First-principles data

## (110) ordered Ta₀.₃₇₅Nb₀.₆₂₅ surface [P4/mmm], thickness t = 11.6 Å
GGA-PBEsol results
surface energy: 2.4 J/m2